At the r2SCAN level, orthorhombic Pt3 Sn2 Zn3 (Pmm2, No. 25) (+2% uniaxial strain along [100]) shows a density of electronic states g(E) within roughly 0.2 eV on either side of the Fermi level of 0.271 states/eV per atom, an E_strain of 0.712 meV atom⁻¹ and a uniaxial normal stress (compression negative) of 0.640 GPa.